compound & space group & functional & d_NN(V–O) [angstrom] & d_NN(Am–O) [angstrom] \\
\hline
Am1 O4 V1 & Fddd & r2SCAN meta-GGA & 1.71 & 2.38 \\